Calculated properties

near-interfacial V_O defect with one H atom added, a-Al2O3 on a-InGaZnO4, 2.4 Å into the amorphous InGaZnO4 from interface 1
functional: DFT-HSE06
remark: one site in one model; not checked against measurements
binding energy (positive if bound) relative to a free H atom (charge +1 before and after): 3.53 eV